{"compound": "ScInO3", "space_group": "Ibca", "system": "neutral O vacancy", "method": "r²SCAN", "total magnetic moment difference (cell with one vacancy minus perfect cell) [μ_B]": 0.00}
{"compound": "Ti3Cu2Ag", "space_group": "P4/nmm", "system": "neutral Cu vacancy", "method": "r²SCAN", "total magnetic moment difference (cell with one vacancy minus perfect cell) [μ_B]": 1.1}
{"compound": "KInSe", "space_group": "Cmcm", "system": "neutral Se vacancy", "method": "r²SCAN+rVV10", "total magnetic moment difference (cell with one vacancy minus perfect cell) [μ_B]": 0.00}
{"compound": "Bi6IrO12", "space_group": "R-3", "system": "neutral O vacancy", "method": "r²SCAN", "total magnetic moment difference (cell with one vacancy minus perfect cell) [μ_B]": 2}
{"compound": "KSr5Mn6O18", "space_group": "P6_3/mcm", "system": "neutral O vacancy", "method": "r²SCAN", "total magnetic moment difference (cell with one vacancy minus perfect cell) [μ_B]": 0.00}
{"compound": "MnNi3Al4", "space_group": "P4/mmm", "system": "neutral Mn vacancy", "method": "r²SCAN", "total magnetic moment difference (cell with one vacancy minus perfect cell) [μ_B]": 3.43}
{"compound": "Y12Si24N43", "space_group": "Cmm2", "system": "neutral N vacancy", "method": "r²SCAN", "total magnetic moment difference (cell with one vacancy minus perfect cell) [μ_B]": -1}
{"compound": "delta′-Ti2N", "space_group": "I41/amd", "system": "neutral N vacancy", "method": "GGA-PBEsol", "total magnetic moment difference (cell with one vacancy minus perfect cell) [μ_B]": 0.00}
{"compound": "Rb5AgP2", "space_group": "P6_3/mmc", "system": "neutral Ag vacancy", "method": "r²SCAN", "total magnetic moment difference (cell with one vacancy minus perfect cell) [μ_B]": 0.97}
{"compound": "MgFe2Ir4Be", "space_group": "I4_1/amd", "system": "neutral Fe vacancy", "method": "r²SCAN", "total magnetic moment difference (cell with one vacancy minus perfect cell) [μ_B]": -5.51}
{"compound": "Ca2YAgTe4", "space_group": "I4/mmm", "system": "neutral Te vacancy", "method": "r²SCAN+rVV10", "total magnetic moment difference (cell with one vacancy minus perfect cell) [μ_B]": 0.00}
{"compound": "Ca2Ge3O8", "space_group": "C2/m", "system": "neutral O vacancy", "method": "r²SCAN", "total magnetic moment difference (cell with one vacancy minus perfect cell) [μ_B]": 0.00}
{"compound": "CaZn3Al2Ta2O12", "space_group": "Pn-3", "system": "neutral O vacancy", "method": "r²SCAN", "total magnetic moment difference (cell with one vacancy minus perfect cell) [μ_B]": 0.00}
{"compound": "Ca3CdZnAs2S2", "space_group": "P21/m", "system": "neutral S vacancy", "method": "r²SCAN+rVV10", "total magnetic moment difference (cell with one vacancy minus perfect cell) [μ_B]": 0.00}
{"compound": "Si41C39", "space_group": "Cm", "system": "neutral Si vacancy", "method": "r²SCAN", "total magnetic moment difference (cell with one vacancy minus perfect cell) [μ_B]": 0.00}
{"compound": "calcium-ferrite-type CaCr2O4", "system": "neutral O vacancy", "method": "r²SCAN+U", "total magnetic moment difference (cell with one vacancy minus perfect cell) [μ_B]": 0.00}
{"compound": "LuInS2", "space_group": "R-3m", "system": "neutral S vacancy", "method": "r²SCAN+rVV10", "total magnetic moment difference (cell with one vacancy minus perfect cell) [μ_B]": 0.00}
{"compound": "Ba8ZrTi7O24", "space_group": "I4mm", "system": "neutral Ti vacancy", "method": "r²SCAN", "total magnetic moment difference (cell with one vacancy minus perfect cell) [μ_B]": 2}
{"compound": "Lu2CdSe4", "space_group": "Imma", "system": "neutral Se vacancy", "method": "r²SCAN+rVV10", "total magnetic moment difference (cell with one vacancy minus perfect cell) [μ_B]": 0.00}
{"compound": "Pb2GaTaO6", "space_group": "R3", "system": "neutral O vacancy", "method": "r²SCAN", "total magnetic moment difference (cell with one vacancy minus perfect cell) [μ_B]": 0.00}
{"compound": "Ca4Ta2O9", "space_group": "P-3c1", "system": "neutral Ta vacancy", "method": "r²SCAN", "total magnetic moment difference (cell with one vacancy minus perfect cell) [μ_B]": 1}
{"compound": "Ba4Ag2As2SeS", "space_group": "P-3m1", "system": "neutral Ag vacancy", "method": "r²SCAN+rVV10", "total magnetic moment difference (cell with one vacancy minus perfect cell) [μ_B]": 0.00}
{"compound": "Lu5Co6Ni5", "space_group": "Imm2", "system": "neutral Ni vacancy", "method": "r²SCAN", "total magnetic moment difference (cell with one vacancy minus perfect cell) [μ_B]": -0.26}
{"compound": "Ni5PdAl2", "space_group": "P4/mmm", "system": "neutral Al vacancy", "method": "r²SCAN", "total magnetic moment difference (cell with one vacancy minus perfect cell) [μ_B]": 1.59}
{"compound": "Hf3IrPtCuInSnSb", "space_group": "P3m1", "system": "neutral Cu vacancy", "method": "r²SCAN", "total magnetic moment difference (cell with one vacancy minus perfect cell) [μ_B]": 0.00}
{"compound": "KBa3Sr4Ir4Ta4O24", "space_group": "P-3m1", "system": "neutral O vacancy", "method": "r²SCAN", "total magnetic moment difference (cell with one vacancy minus perfect cell) [μ_B]": -0.52}
{"compound": "NaScSe2", "space_group": "R-3m", "system": "neutral Se vacancy", "method": "r²SCAN", "total magnetic moment difference (cell with one vacancy minus perfect cell) [μ_B]": 0.00}
{"compound": "Cs8W3TeO16", "space_group": "Pm", "system": "neutral O vacancy", "method": "r²SCAN", "total magnetic moment difference (cell with one vacancy minus perfect cell) [μ_B]": 0.00}
{"compound": "SrPbS2", "space_group": "I41/amd", "system": "neutral S vacancy", "method": "r²SCAN+rVV10", "total magnetic moment difference (cell with one vacancy minus perfect cell) [μ_B]": 0.00}
{"compound": "MgCr2N3", "space_group": "P-3m1", "system": "neutral N vacancy", "method": "r²SCAN", "total magnetic moment difference (cell with one vacancy minus perfect cell) [μ_B]": 0.00}
{"compound": "Dy2Ru2BeSi3", "space_group": "Amm2", "system": "neutral Dy vacancy", "method": "r²SCAN", "remark": "4f moments left out", "total magnetic moment difference (cell with one vacancy minus perfect cell) [μ_B]": 0.00}
{"compound": "Y3Ga3Al2O12", "space_group": "Ia-3d", "system": "neutral O vacancy", "method": "r²SCAN", "total magnetic moment difference (cell with one vacancy minus perfect cell) [μ_B]": 0.00}